Relaxed structures from a DFT study of OH adsorbed on Ir(111) precovered with 1.9 acac per nm²

They can include metastable forms and reference structures, such as a clean host or a free molecule. Learned potentials proposed many of the starting structures, and made any amorphous part.

A slab (C15H22Ir150O7), relaxed in rev-vdW-DF2 with the first 100 atoms held:
194
Lattice="13.643 0 0 -6.8215 11.8152 0 0 0 30" pbc="T T F"
Ir 1.364 0.788 6
Ir 4.093 0.788 6
Ir 6.821 0.788 6
Ir 9.55 0.788 6
Ir 12.279 0.788 6
Ir 0 3.151 6
Ir 2.729 3.151 6
Ir 5.457 3.151 6
Ir 8.186 3.151 6
Ir 10.914 3.151 6
Ir -1.364 5.514 6
Ir 1.364 5.514 6
Ir 4.093 5.514 6
Ir 6.822 5.514 6
Ir 9.55 5.514 6
Ir -2.729 7.877 6
Ir 0 7.877 6
Ir 2.729 7.877 6
Ir 5.457 7.877 6
Ir 8.186 7.877 6
Ir -4.093 10.24 6
Ir -1.364 10.24 6
Ir 1.364 10.24 6
Ir 4.093 10.24 6
Ir 6.822 10.24 6
Ir 0 0 8.228
Ir 2.729 0 8.228
Ir 5.457 0 8.228
Ir 8.186 0 8.228
Ir 10.914 0 8.228
Ir -1.364 2.363 8.228
Ir 1.364 2.363 8.228
Ir 4.093 2.363 8.228
Ir 6.822 2.363 8.228
Ir 9.55 2.363 8.228
Ir -2.729 4.726 8.228
Ir 0 4.726 8.228
Ir 2.729 4.726 8.228
Ir 5.457 4.726 8.228
Ir 8.186 4.726 8.228
Ir -4.093 7.089 8.228
Ir -1.364 7.089 8.228
Ir 1.364 7.089 8.228
Ir 4.093 7.089 8.228
Ir 6.821 7.089 8.228
Ir -5.457 9.452 8.228
Ir -2.729 9.452 8.228
Ir 0 9.452 8.228
Ir 2.729 9.452 8.228
Ir 5.457 9.452 8.228
Ir 0 1.575 10.456
Ir 2.729 1.575 10.456
Ir 5.457 1.575 10.456
Ir 8.186 1.575 10.456
Ir 10.914 1.575 10.456
Ir -1.364 3.938 10.456
Ir 1.364 3.938 10.456
Ir 4.093 3.938 10.456
Ir 6.822 3.938 10.456
Ir 9.55 3.938 10.456
Ir -2.729 6.301 10.456
Ir 0 6.301 10.456
Ir 2.729 6.301 10.456
Ir 5.457 6.301 10.456
Ir 8.186 6.301 10.456
Ir -4.093 8.665 10.456
Ir -1.364 8.665 10.456
Ir 1.364 8.665 10.456
Ir 4.093 8.665 10.456
Ir 6.821 8.665 10.456
Ir -5.457 11.027 10.456
Ir -2.729 11.027 10.456
Ir 0 11.027 10.456
Ir 2.729 11.027 10.456
Ir 5.457 11.027 10.456
Ir 1.364 0.788 12.684
Ir 4.093 0.788 12.684
Ir 6.821 0.788 12.684
Ir 9.55 0.788 12.684
Ir 12.279 0.788 12.684
Ir 0 3.151 12.684
Ir 2.729 3.151 12.684
Ir 5.457 3.151 12.684
Ir 8.186 3.151 12.684
Ir 10.914 3.151 12.684
Ir -1.364 5.514 12.684
Ir 1.364 5.514 12.684
Ir 4.093 5.514 12.684
Ir 6.822 5.514 12.684
Ir 9.55 5.514 12.684
Ir -2.729 7.877 12.684
Ir 0 7.877 12.684
Ir 2.729 7.877 12.684
Ir 5.457 7.877 12.684
Ir 8.186 7.877 12.684
Ir -4.093 10.24 12.684
Ir -1.364 10.24 12.684
Ir 1.364 10.24 12.684
Ir 4.093 10.24 12.684
Ir 6.822 10.24 12.684
Ir 5.464 0.001 14.898
Ir -1.361 2.36 14.889
Ir 1.375 2.365 14.888
Ir 4.103 2.358 14.898
Ir 6.82 2.357 14.9
Ir 9.537 2.355 14.889
Ir 0.009 4.731 14.884
Ir 2.74 4.741 14.89
Ir 5.472 4.734 14.937
Ir 8.173 4.726 14.934
Ir 10.912 4.727 14.891
Ir -1.362 7.093 14.883
Ir 1.375 7.106 14.912
Ir 4.093 7.101 14.904
Ir 6.81 7.082 14.943
Ir 9.535 7.091 14.914
Ir -2.739 9.445 14.89
Ir 8.175 9.441 14.907
Ir 0.008 9.461 14.946
Ir 2.728 9.45 14.917
Ir -4.111 11.803 14.904
Ir 1.353 11.813 14.91
Ir 4.115 11.803 14.916
Ir 5.46 9.464 14.969
Ir 6.824 11.799 14.95
Ir -2.723 11.031 17.037
Ir 0.004 1.631 17.072
Ir 2.72 1.594 17.068
Ir 5.432 1.563 17.149
Ir 10.918 1.601 17.066
Ir -1.35 3.949 17.079
Ir 1.363 3.941 17.077
Ir 4.068 3.904 17.052
Ir 6.846 3.939 17.105
Ir 9.612 3.937 17.056
Ir -2.697 6.305 17.073
Ir -0.003 6.283 17.07
Ir 5.44 6.268 17.105
Ir 8.23 6.291 17.119
Ir -1.396 8.639 17.064
Ir 1.329 8.635 17.134
Ir 6.834 8.63 17.131
Ir 4.059 8.687 17.133
Ir 0.011 11.024 17.133
Ir -5.419 11.063 17.122
Ir 2.735 11.075 17.056
Ir 8.198 1.591 17.185
Ir 2.736 6.278 17.184
Ir -4.077 8.702 17.199
Ir 5.444 11.047 17.181
O 7.274 3.562 19.04
C 7.452 2.199 19.124
O 4.915 6.124 19.056
C 3.635 6.645 19.127
C -4.845 9.291 19.137
O -5.082 10.652 19.084
C 6.025 1.568 19.192
O 8.062 6.282 19.197
C 3.784 8.19 19.184
C 7.402 8.577 19.18
O 1.481 8.838 19.225
O -0.269 11.048 19.23
O 5.475 11.094 19.183
H 6.37 11.406 19.432
H 4.701 8.456 19.73
C 2.638 8.902 19.734
H 6.706 9.225 19.74
C 6.009 0.234 19.777
H 5.381 2.258 19.759
C 7.527 7.253 19.794
H -2.899 9.473 20.036
H 9.371 2.365 20.091
H 2.828 4.901 20.104
C 8.414 1.848 20.247
C 2.845 5.99 20.249
C -3.849 8.961 20.238
H 8.605 0.767 20.288
H 1.81 6.356 20.279
H -3.647 7.882 20.297
H 3.562 10.515 20.719
H 4.261 0.153 20.968
C 2.814 9.736 20.96
C 5.349 0.016 21.103
H 7.988 2.182 21.212
H 3.335 6.206 21.218
H 6.011 7.035 21.245
C 7.112 7.028 21.213
H -4.241 9.315 21.211
H 1.865 10.192 21.266
H -1.281 10.818 21.477
H 7.469 6.053 21.566
H 5.681 0.771 21.831
H 3.237 9.135 21.781
H 7.472 7.841 21.861

A slab (C15H22Ir150O7), relaxed in rev-vdW-DF2 with the first 100 atoms held:
194
Lattice="13.643 0 0 -6.8215 11.8152 0 0 0 30" pbc="T T F"
Ir 1.364 0.788 6
Ir 4.093 0.788 6
Ir 6.821 0.788 6
Ir 9.55 0.788 6
Ir 12.279 0.788 6
Ir 0 3.151 6
Ir 2.729 3.151 6
Ir 5.457 3.151 6
Ir 8.186 3.151 6
Ir 10.914 3.151 6
Ir -1.364 5.514 6
Ir 1.364 5.514 6
Ir 4.093 5.514 6
Ir 6.822 5.514 6
Ir 9.55 5.514 6
Ir -2.729 7.877 6
Ir 0 7.877 6
Ir 2.729 7.877 6
Ir 5.457 7.877 6
Ir 8.186 7.877 6
Ir -4.093 10.24 6
Ir -1.364 10.24 6
Ir 1.364 10.24 6
Ir 4.093 10.24 6
Ir 6.822 10.24 6
Ir 0 0 8.228
Ir 2.729 0 8.228
Ir 5.457 0 8.228
Ir 8.186 0 8.228
Ir 10.914 0 8.228
Ir -1.364 2.363 8.228
Ir 1.364 2.363 8.228
Ir 4.093 2.363 8.228
Ir 6.822 2.363 8.228
Ir 9.55 2.363 8.228
Ir -2.729 4.726 8.228
Ir 0 4.726 8.228
Ir 2.729 4.726 8.228
Ir 5.457 4.726 8.228
Ir 8.186 4.726 8.228
Ir -4.093 7.089 8.228
Ir -1.364 7.089 8.228
Ir 1.364 7.089 8.228
Ir 4.093 7.089 8.228
Ir 6.821 7.089 8.228
Ir -5.457 9.452 8.228
Ir -2.729 9.452 8.228
Ir 0 9.452 8.228
Ir 2.729 9.452 8.228
Ir 5.457 9.452 8.228
Ir 0 1.575 10.456
Ir 2.729 1.575 10.456
Ir 5.457 1.575 10.456
Ir 8.186 1.575 10.456
Ir 10.914 1.575 10.456
Ir -1.364 3.938 10.456
Ir 1.364 3.938 10.456
Ir 4.093 3.938 10.456
Ir 6.822 3.938 10.456
Ir 9.55 3.938 10.456
Ir -2.729 6.301 10.456
Ir 0 6.301 10.456
Ir 2.729 6.301 10.456
Ir 5.457 6.301 10.456
Ir 8.186 6.301 10.456
Ir -4.093 8.665 10.456
Ir -1.364 8.665 10.456
Ir 1.364 8.665 10.456
Ir 4.093 8.665 10.456
Ir 6.821 8.665 10.456
Ir -5.457 11.027 10.456
Ir -2.729 11.027 10.456
Ir 0 11.027 10.456
Ir 2.729 11.027 10.456
Ir 5.457 11.027 10.456
Ir 1.364 0.788 12.684
Ir 4.093 0.788 12.684
Ir 6.821 0.788 12.684
Ir 9.55 0.788 12.684
Ir 12.279 0.788 12.684
Ir 0 3.151 12.684
Ir 2.729 3.151 12.684
Ir 5.457 3.151 12.684
Ir 8.186 3.151 12.684
Ir 10.914 3.151 12.684
Ir -1.364 5.514 12.684
Ir 1.364 5.514 12.684
Ir 4.093 5.514 12.684
Ir 6.822 5.514 12.684
Ir 9.55 5.514 12.684
Ir -2.729 7.877 12.684
Ir 0 7.877 12.684
Ir 2.729 7.877 12.684
Ir 5.457 7.877 12.684
Ir 8.186 7.877 12.684
Ir -4.093 10.24 12.684
Ir -1.364 10.24 12.684
Ir 1.364 10.24 12.684
Ir 4.093 10.24 12.684
Ir 6.822 10.24 12.684
Ir 8.202 0 14.915
Ir 10.913 0.015 14.905
Ir 1.358 2.348 14.902
Ir 4.077 2.345 14.889
Ir 6.836 2.345 14.91
Ir -1.357 2.354 14.926
Ir 9.558 2.354 14.897
Ir -2.715 4.737 14.91
Ir 0.015 4.714 14.93
Ir 2.708 4.708 14.911
Ir 5.452 4.717 14.869
Ir 8.194 4.721 14.883
Ir -4.085 7.09 14.909
Ir -1.374 7.09 14.914
Ir 1.365 7.091 14.891
Ir 4.093 7.095 14.885
Ir 6.825 7.105 14.881
Ir -2.736 9.441 14.917
Ir -0.005 9.446 14.898
Ir 2.745 9.457 14.938
Ir 5.46 9.471 14.904
Ir -6.815 11.81 14.939
Ir -1.382 11.798 14.913
Ir 8.176 9.443 14.978
Ir -4.095 11.795 14.953
Ir 4.131 3.942 17.049
Ir 9.54 3.962 17.048
Ir 5.46 6.226 17.029
Ir 0.003 1.585 17.149
Ir 5.452 1.599 17.061
Ir 8.151 1.569 17.127
Ir 10.89 1.634 17.144
Ir -1.357 3.944 17.069
Ir 6.824 3.943 17.063
Ir 1.385 3.988 17.145
Ir -2.705 6.277 17.137
Ir 0.015 6.335 17.077
Ir 2.73 6.312 17.065
Ir 8.155 6.269 17.055
Ir -4.11 8.611 17.135
Ir 4.085 8.624 17.115
Ir 6.778 8.636 17.134
Ir 1.367 8.659 17.084
Ir -5.439 11.017 17.13
Ir 0.035 11.024 17.058
Ir 5.446 11.049 17.071
Ir -2.673 11.066 17.13
Ir 2.731 1.622 17.171
Ir -1.354 8.682 17.199
Ir 2.758 11.031 17.206
O 5.435 8.478 18.788
C 2.026 2.204 19.128
O 1.822 3.564 19.074
C -2.124 9.264 19.136
O -2.305 10.633 19.074
O 4.998 10.998 19.079
C 3.665 11.437 19.137
C 10.585 1.167 19.206
C 0.602 1.534 19.197
O 8.268 1.779 19.236
O -2.988 6.289 19.248
C -3.539 8.625 19.192
H 5.329 9.409 19.167
O -5.65 11.027 19.214
C -3.604 7.279 19.744
H -4.213 9.309 19.729
C 0.675 0.208 19.811
H 11.487 1.439 19.774
C 9.417 1.848 19.755
H -0.038 2.208 19.789
H 3.964 2.398 20.035
H -0.209 9.414 20.115
H 2.93 9.661 20.132
H 3.262 0.771 20.218
C 3.03 1.846 20.211
H -0.979 7.814 20.29
C -1.167 8.896 20.26
C 2.922 10.751 20.273
H 1.876 11.087 20.319
H 8.158 7.252 20.712
H 10.243 3.509 20.77
C 9.56 2.671 20.998
C 9.21 7.032 20.966
C 0.281 0.011 21.241
H 2.634 2.15 21.199
H -1.599 9.222 21.226
H 3.418 10.986 21.235
H 8.588 3.067 21.315
H 9.292 5.991 21.297
H 12.903 0.388 21.4
H 7.15 10.764 21.513
H 10.023 2.085 21.807
H -4.145 7.72 21.776
H 0.952 0.594 21.893

A slab (C15H22Ir150O7), relaxed in rev-vdW-DF2 with the first 100 atoms held:
194
Lattice="13.643 0 0 -6.8215 11.8152 0 0 0 30" pbc="T T F"
Ir 1.364 0.788 6
Ir 4.093 0.788 6
Ir 6.821 0.788 6
Ir 9.55 0.788 6
Ir 12.279 0.788 6
Ir 0 3.151 6
Ir 2.729 3.151 6
Ir 5.457 3.151 6
Ir 8.186 3.151 6
Ir 10.914 3.151 6
Ir -1.364 5.514 6
Ir 1.364 5.514 6
Ir 4.093 5.514 6
Ir 6.822 5.514 6
Ir 9.55 5.514 6
Ir -2.729 7.877 6
Ir 0 7.877 6
Ir 2.729 7.877 6
Ir 5.457 7.877 6
Ir 8.186 7.877 6
Ir -4.093 10.24 6
Ir -1.364 10.24 6
Ir 1.364 10.24 6
Ir 4.093 10.24 6
Ir 6.822 10.24 6
Ir 0 0 8.228
Ir 2.729 0 8.228
Ir 5.457 0 8.228
Ir 8.186 0 8.228
Ir 10.914 0 8.228
Ir -1.364 2.363 8.228
Ir 1.364 2.363 8.228
Ir 4.093 2.363 8.228
Ir 6.822 2.363 8.228
Ir 9.55 2.363 8.228
Ir -2.729 4.726 8.228
Ir 0 4.726 8.228
Ir 2.729 4.726 8.228
Ir 5.457 4.726 8.228
Ir 8.186 4.726 8.228
Ir -4.093 7.089 8.228
Ir -1.364 7.089 8.228
Ir 1.364 7.089 8.228
Ir 4.093 7.089 8.228
Ir 6.821 7.089 8.228
Ir -5.457 9.452 8.228
Ir -2.729 9.452 8.228
Ir 0 9.452 8.228
Ir 2.729 9.452 8.228
Ir 5.457 9.452 8.228
Ir 0 1.575 10.456
Ir 2.729 1.575 10.456
Ir 5.457 1.575 10.456
Ir 8.186 1.575 10.456
Ir 10.914 1.575 10.456
Ir -1.364 3.938 10.456
Ir 1.364 3.938 10.456
Ir 4.093 3.938 10.456
Ir 6.822 3.938 10.456
Ir 9.55 3.938 10.456
Ir -2.729 6.301 10.456
Ir 0 6.301 10.456
Ir 2.729 6.301 10.456
Ir 5.457 6.301 10.456
Ir 8.186 6.301 10.456
Ir -4.093 8.665 10.456
Ir -1.364 8.665 10.456
Ir 1.364 8.665 10.456
Ir 4.093 8.665 10.456
Ir 6.821 8.665 10.456
Ir -5.457 11.027 10.456
Ir -2.729 11.027 10.456
Ir 0 11.027 10.456
Ir 2.729 11.027 10.456
Ir 5.457 11.027 10.456
Ir 1.364 0.788 12.684
Ir 4.093 0.788 12.684
Ir 6.821 0.788 12.684
Ir 9.55 0.788 12.684
Ir 12.279 0.788 12.684
Ir 0 3.151 12.684
Ir 2.729 3.151 12.684
Ir 5.457 3.151 12.684
Ir 8.186 3.151 12.684
Ir 10.914 3.151 12.684
Ir -1.364 5.514 12.684
Ir 1.364 5.514 12.684
Ir 4.093 5.514 12.684
Ir 6.822 5.514 12.684
Ir 9.55 5.514 12.684
Ir -2.729 7.877 12.684
Ir 0 7.877 12.684
Ir 2.729 7.877 12.684
Ir 5.457 7.877 12.684
Ir 8.186 7.877 12.684
Ir -4.093 10.24 12.684
Ir -1.364 10.24 12.684
Ir 1.364 10.24 12.684
Ir 4.093 10.24 12.684
Ir 6.822 10.24 12.684
Ir 1.36 2.362 14.884
Ir 4.096 2.369 14.884
Ir 6.838 2.361 14.899
Ir 9.555 2.352 14.908
Ir 12.267 2.356 14.914
Ir -0.004 4.736 14.897
Ir 2.746 4.731 14.946
Ir 5.456 4.737 14.901
Ir 10.896 4.711 14.925
Ir -1.355 7.093 14.909
Ir 1.361 7.094 14.905
Ir 4.075 7.088 14.937
Ir 6.808 7.092 14.903
Ir 9.547 7.084 14.887
Ir -2.718 9.438 14.914
Ir 0.007 9.441 14.909
Ir 5.446 9.444 14.908
Ir 8.171 9.443 14.89
Ir -4.096 11.809 14.877
Ir -1.353 11.807 14.878
Ir 1.391 11.808 14.911
Ir 6.799 11.801 14.906
Ir 8.178 4.703 14.955
Ir 2.73 9.453 14.963
Ir 4.096 11.804 14.954
Ir 5.446 1.499 17.033
Ir 0.02 1.589 17.069
Ir 2.726 1.556 17.07
Ir -1.353 3.942 17.081
Ir 1.353 3.892 17.059
Ir 4.091 3.904 17.114
Ir 6.778 3.949 17.099
Ir 9.528 3.982 17.14
Ir -2.724 6.305 17.072
Ir 2.711 6.261 17.107
Ir 5.485 6.334 17.086
Ir 8.206 6.348 17.07
Ir 4.096 8.644 17.142
Ir -4.111 8.662 17.069
Ir -1.408 8.659 17.133
Ir 1.327 8.677 17.139
Ir -5.413 11.045 17.053
Ir -2.734 11.035 17.062
Ir 2.698 11.029 17.136
Ir -0.015 11.052 17.057
Ir 5.511 11.055 17.11
Ir 8.183 1.601 17.177
Ir 10.932 1.588 17.167
Ir 0.01 6.279 17.192
Ir 6.843 8.699 17.196
O 5.428 3.7 18.784
C 8.898 2.22 19.132
O 9.105 3.579 19.074
O 2.206 6.157 19.069
C 0.911 6.645 19.133
C 6.102 9.292 19.13
O 5.874 10.651 19.067
C 10.321 1.554 19.203
O 5.311 6.311 19.201
C 1.027 8.201 19.191
C 4.685 8.601 19.195
O -1.279 8.854 19.235
O 2.852 11.07 19.246
H 5.402 4.564 19.264
C 10.237 0.235 19.815
H 10.971 2.222 19.791
C 4.763 7.282 19.802
H 1.935 8.467 19.755
C -0.138 8.86 19.775
H 4.019 9.259 19.771
H 6.962 2.4 20.062
H 0.145 4.882 20.105
H 8.021 9.516 20.077
C 7.912 1.878 20.239
C 7.083 8.969 20.246
H 7.712 0.799 20.279
C 0.138 5.97 20.255
H -0.906 6.313 20.289
H 7.311 7.894 20.291
H 0.776 10.31 21.023
C -0.012 9.544 21.101
C 10.741 0.035 21.208
H 11.841 0.105 21.175
H 8.32 2.214 21.211
H 0.626 6.19 21.225
C 4.316 7.053 21.21
H 6.663 9.295 21.217
H 3.281 7.405 21.326
H -0.96 10.008 21.395
H 4.372 5.991 21.475
H 3.636 10.863 21.597
H 10.375 0.831 21.873
H 4.947 7.644 21.896
H 0.315 8.824 21.87
